First-principles data

formula; space group; system; method; remark; result
interstitially incorporated Ga in amorphous TiB₂; -; largest-void insertion with ionic relaxation, mean of the per-site values; PBEsol on r2SCAN geometries; "not checked against measurements; a learned potential made the glass; the glass settled further at some sites; an estimate, as the glass settled further at some sites"; insertion energy relative to bulk Ga 0.47 eV
HfZrO4; Pc; Al on Zr's site next to C on O's site, polar orthorhombic phase, Hf and Zr in alternate (001) planes, charge 0, spin 1/2, on the O site with 1 Hf and 2 Zr at a mean 2.11 Å, about C1 symmetry, nucleus: Al with 3 O at 1.77 to 1.85 Å and 1 C at 1.94 Å, part of the defect, 1.94 Å from the atom with the most spin; hybrid DFT (HSE06); the isotropic part lacks core polarization; "principal ²⁷Al hyperfine coupling of smallest magnitude -46.5 MHz; ²⁷Al principal hyperfine constant A_ii (middle in magnitude) -51.3 MHz; ²⁷Al principal hyperfine constant A_ii (largest in magnitude) -53.3 MHz"
substitutional Zn on Ti sites at the (113) twin boundary in C54 TiSi₂; -; 1.4 solute atoms nm⁻², cell setting with a shortest and c longest; DFT (r2SCAN); -; "nearest-neighbour Zn–Si spacing (minimum) 2.50 Å; nearest-neighbour Zn–Ti spacing (minimum) 3.10 Å; zinc solute charge by Bader partitioning 0.12 e; change in grain boundary normal expansion with respect to the clean boundary 0.03 Å"
Ge; Fd-3m; interstitial Ti at the Lomer edge dislocation, Burgers vector 1/2⟨110⟩, line along ⟨110⟩, glide plane (001), core structure: 5/7 ring, one defect per 16.1 Å of line; DFT (r2SCAN); "this method missed its lab check in Si; may be much too strong, as the cell's other dislocations add to the shear; the crystal between the cell's cores is strongly sheared"; defect–dislocation interaction energy at defect charge q = +1, with attraction counted as positive 0.67 eV
diamond cubic Si; #227; As_{Si}-S_{Si} pair, most stable geometry for each charge state; hybrid DFT (HSE06); -; "minimum principal component of the elastic dipole tensor, charge state +1, Fermi level at the valence band maximum (positive for expansion) -3.5 eV; intermediate principal component of the defect elastic dipole in charge state +1, Fermi energy at the valence-band maximum, positive for a defect that expands the host -3.5 eV; largest principal value of the elastic dipole tensor in charge state +1 with the Fermi level at the VBM (positive for lattice expansion) 13.3 eV"
SiO₂/4H-SiC (polar faces); -; "C atom (bonded to 1 H at 1.09 Å and 3 Si at 1.85 to 1.86 Å; bonded to the added H; 3.9 Å into the 4H-SiC from the interface at the Si face (0001) of 4H-SiC) at a Si vacancy with added 2 H (charge -2; 3.4 Å into the 4H-SiC from the interface at the Si face (0001) of 4H-SiC) in a stack"; HSE06 ΔSCF; "atoms' shifts narrowly missed their lab check; one small model of the interface"; C 1s core-level shift (CLS) referenced to the average binding energy inside the 4H-SiC with the defect absent -1.05 eV
In-Ga-Zn oxide (amorphous, 1:3:6 metal atomic ratio); -; "O atom (neighbours Zn at 1.91 Å (which has 4 O), In at 2.09 Å (5 O), In at 2.10 Å (5 O); 1.72 Å from the defect) at an O vacancy (charge +2; the missing O was bonded to 3 In and 1 Zn; nearest metals Zn at 2.4 Å, In at 2.4 Å, In at 2.5 Å, In at 2.7 Å and In at 2.9 Å), convolved with a 1 eV broadening function, energies calibrated on the observed peak of ZnO"; LAK with a full core hole on r2SCAN geometries; "such values missed their lab check; a learned potential made the glass; includes a lasting rearrangement of the glass"; "O K-edge XANES onset energy at σ = 0.25 Mb 531.17 eV; centre of gravity of the oxygen K-edge X-ray absorption spectrum over 528–548 eV 538.45 eV; energy of the 1st of 2 peaks in the oxygen K-edge X-ray absorption spectrum 533.2 eV; energy of the 2nd of 2 peaks in the O K-edge XANES 541.1 eV"
(0001) surface of β-Si₃N₄ with NH₂ and NH coverages of 6.0 and 6.0 nm⁻²; -; "Zr atom (in a molecule with no bond to the surface; bonded to 3 N and 5 C) of intact adsorbed ZrCp(NMe2)3, coverage = 0.67/nm2"; PBEsol ΔSCF on r2SCAN+rVV10 geometries; "its lab check passed, but had no case like this; its calibration, in a metal, may not carry over; less sure for a transition metal in a compound"; Zr 3d5/2 core ionization energy (relative to the vacuum level of the surface with no adsorbate, calibrated using one experimental peak) 184.60 eV
pristine TiN (100) facet; -; Br atom (bonded to Ti of the surface) of adsorbed atomic Br, coverage = 0.86/nm2; PBEsol ΔSCF on r2SCAN+rVV10 geometries; not checked against measurements; Br 3d5/2 BE shift (after adding the work function of the surface without adsorbates, reference: Br attached to H in HBr vapor) -6.00 eV
amorphous SiO2 between Ru(0001) electrodes with 1.1 more O per nm²; -; "O atom (bonded to 1 Nb at 1.98 Å and 3 Ru at 2.14 to 2.20 Å; bonded to the added Nb; 1.5 Å outside the electrode's outer plane) at Nb on Si's site (2.5 Å into the amorphous SiO2 from the electrode's outer plane) in a stack"; r2SCAN ΔSCF; "atoms' shifts narrowly missed their lab check; one small model of the interface; the oxide's binding energies are probably too high"; O 1s XPS peak position in binding energy (E_F = 0, calibrated to one measured peak) 530.43 eV
a-GaZnO (Ga:Zn = 1:2); -; "O atom (bonded to 3 Ga; 3.31 Å from the defect) at interstitial H (charge -1; as a hydroxyl; nearest metals Ga at 2.3 Å, Ga at 2.5 Å, Ga at 2.5 Å, Zn at 3.0 Å and Zn at 3.5 Å)"; DFT (r2SCAN); "such values missed their lab check; a learned potential made the glass; metals trap two of the electrons, and in HSE06 such forms are almost never as stable as charge +1"; "C_Q(¹⁷O) 6.07 MHz; η_Q 0.25"
amorphous In-Ga-Zn oxide (In:Ga:Zn = 2:1:2); -; "Ga atom (bonded to 4 O; 3.58 Å from the defect) at interstitial H (charge -1; as a hydroxyl; nearest metals Zn at 2.6 Å, Zn at 2.7 Å, In at 2.7 Å, Ga at 3.0 Å and Zn at 3.2 Å)"; LAK on r2SCAN geometries; "such values missed their lab check; a learned potential made the glass; it may ionize in a larger cell; metals trap two of the electrons, and in HSE06 such forms are almost never as stable as charge +1; includes a lasting rearrangement of the glass"; nuclear quadrupole coupling constant C_Q of ⁷¹Ga 7.7 MHz
gas-phase adduct of VCl₄ with H₂O₂ preceding protonolysis to V(OOH)Cl₃ and HCl; -; spin multiplicity 2; PBE0-D3(BJ)//ωB97X-D3(BJ); not checked against measurements; relative enthalpy ΔH at 298 K (isolated reactants taken as zero) -32.5 kJ/mol
Si₃H₈* → SiH₃SiH₂* + SiH₃* on I-precovered, Si-terminated NbSi₂(10-12) (5.2 I/nm²); -; slab cell with a surface area of 1.53 nm²; harmonic transition-state theory on optB88-vdW//rev-vdW-DF2; "the same calculation in rev-vdW-DF2 missed its lab check on clean surfaces' barriers; the layer rearranges into a higher form than its reference, and a lower one may exist; an adsorbed state may be short-lived; DFT didn't follow the whole path"; log10(k_rev/s⁻¹) at 300 °C, per site at unit coverages -3.6
wurtzite GaN; #186; Li_{Ga}-P_{N} pair, charge +1, spin 1/2, about C1 symmetry, nucleus: Ga with 4 N at 1.92 to 2.00 Å, 3.03 Å from the atom with the most spin; PBEsol on HSE06 geometries; this charge is never the stable one; "⁶⁹Ga nuclear quadrupole coupling eQV_zz/h 20.1 MHz; Voronoi spin population of the atom 0.003 electrons"
interstitially incorporated Ru in amorphous In₂O₃; -; net charge 0, mean of per-cell minimum-energy sites; r2SCAN+rVV10 on r2SCAN geometries; "not checked against measurements; a learned potential made the glass; charge or spin leaves the guest in some cells"; insertion energy relative to bulk Ru 0.52 eV